PET-OMAD-S+D3(BJ) (machine-learned potential) predicts that BaPbZr2O6 (space group No. 38) (-1% biaxial strain in the (100) plane) has an E_strained − E_unstrained of 2.980 meV per atom and an average in-plane stress (tensile positive) of -3.417 GPa.

PBEsol predicts that ordered Hf0.5Ti0.5VO4 (space group No. 21) (-1.5% biaxial strain in the (010) plane, other dimensions held) has a mean nearest-neighbor separation of 1.889 angstrom, a shortest Hf nearest-neighbour distance of 1.989 angstrom and a d_max from Hf to its first coordination shell of 2.110 angstrom.

revPBE predicts that Sr2ScNbO6 (space group No. 123) has a calculated lowest direct bandgap of 1.019 eV.

PBE predicts that ordered Hf0.5Zr0.5S2 (space group No. 10) (+2.25% shear strain between [010] and [100]) has a calculated band gap of 0.72 eV.